DFT results

When cubic Pb5Si3 in P-43m, no. 215 is calculated with SOGGA, the ΔE_f is 0.49 eV per atom.
When tetragonal ordered In0.5Ga0.5Te in P4/mmm, no. 123 (at p = 6 GPa) is calculated with r²SCAN, the out-of-plane (c-axis) ρλ product is 12.44 10⁻¹⁶ Ω m².
We ran HSEsol on tetragonal SnZrHf in P4/nmm, no. 129 and found that its electronic density of states near the Fermi level (within about 0.2 eV) is 0.590 states/eV per atom.
When CsSnCl3 in I4/mcm (on the lattice of CsSnBr3) is calculated with r²SCAN, the minimum optical phonon frequency ω_min at the Γ point (imaginary modes negative) is -147.8 cm^-1.
We ran revTPSS on rhombohedral Al2CuRu in R3m, no. 160 (same cell size and shape as AgCuAl2) and found that its theoretical band gap E_g is 0.00 eV.
We ran GGA-PBEsol on In4GaN5 in R-3m and found that its elastic tensor component C33 is 369.4 GPa, its elastic tensor component C44 is 98.79 GPa, its Poisson's ratio (Voigt–Reuss–Hill average) is 0.297, its longitudinal sound speed in the polycrystalline material is 6.014 km/s, its transverse elastic wave velocity in the polycrystal is 3.233 km/s and its Θ_D (elastic) is 470.5 K.
We ran PET-MAD-S 1.6 (machine-learned potential) on Rh2Zr3Cd in Fmmm (remark: doubtful: it relaxed to a cell whose proportions differ from the given one's by over 8%) and found that its ΔE_f is -0.23 eV per atom.
We ran r²SCAN on monoclinic ordered SrPdMnSi0.5Ge1.5 in C2, no. 5 and found that its electronic density of states near the Fermi level (within about 0.4 eV) is 0.415 states/eV per atom, its spin polarization P close to the Fermi level is 20.25 %, its frequency of the highest optical mode at Γ in the computed cell is 297.1 cm^-1, its max. atomic spin moment m_s is 3.825 μB and its formation energy referenced to the I-4m2 phases of SrPdMnGe2 and SrPdMnSi2 is -1.615 meV atom⁻¹.
We ran HSEsol on tetragonal ordered WNbGe0.5Si3.5 in P4mm, no. 99 and found that its theoretical band gap E_g is 0.00 eV.
When Mg2GeSi in Amm2 is calculated with LDA, the theoretical band gap E_g is 0.00 eV.
We ran r²SCAN on hexagonal WSi2 in P6222 (+1% biaxial strain in the (10-10) plane) and found that its lattice constant c is 6.675 angstrom, its density ρ is 9.810 g/cm³, its average nearest-neighbor distance is 2.582 angstrom, its shortest center-to-vertex distance in the W coordination polyhedron is 2.591 angstrom, its maximum distance from W to its first-shell neighbors is 2.685 angstrom and its ε_⊥ (normal to the (10-10) plane) is -0.471 %. Experimentally, unstrained WSi2 (CrSi2 type (C40), P6222) has a density of 10.12 g/cm³ (X-ray density). Experimentally, unstrained WSi2 (CrSi2 type, hexagonal, P6222) has a = 4.614, c = 6.414 Å (300 K).
We ran LDA on monoclinic Ga4PN2Sb in Pm, no. 6 (remark: doubtful: it relaxed to a cell whose proportions differ from the given one's by over 8%) and found that its volume is 15.9 Å³ per atom.
When tetragonal ordered Cd0.25Hg0.25Zn0.5Se in I-4, no. 82 is calculated with r²SCAN, the minimum optical phonon frequency ω_min at the Γ point (imaginary modes negative) is 38.02 cm^-1.
When AuAlS2 in R-3m is calculated with mBJ, the theoretical band gap E_g is 2.52 eV.
We ran GGA-PBEsol on cubic PbSn7Rh4 in P-43m, no. 215 and found that its volume is 21.4 Å³ per atom.
When tetragonal AgPN2 in I-42d, no. 122 is calculated with GGA-PBEsol, the Θ_D (elastic) is 543.3 K.